Computed values

Q: What does PBEsol ΔSCF on r2SCAN+rVV10 geometries give for a surface Mo atom (bonded to 10 Mo, and to Cl of the adsorbate; level with the adsorbate-free surface's top heavy atom; one of 4 alike) beside the adsorbed product of the step BCl3 → BCl2* + Cl* on bare Mo(110) surface (coverage 0.89 per nm²) (remark: its lab check passed, but had no case like this; the product may have lower forms)?
A: The Mo 3d5/2 core-level binding energy relative to EF (calibrated against one experimental peak) is 227.73 eV and the Mo 3d5/2 core-level shift with respect to the substrate line is -0.16 eV.